orthorhombic La2Pt3SnSi4 (C222), Ga(Si) defect (site 2 of 3), substituted fraction x = 1/12 by DFT (r2SCAN) => substitutional energy 0.17 eV